Calculated properties

GFN1-xTB (tight binding) predicts that ordered AlP0.75As0.25 [I-42m, #121] (uniaxial strain ∥ [001]: +1.2%) has an energy relative to the unstrained cell of 0.617 meV/atom and a uniaxial stress, positive in tension of 0.776 GPa.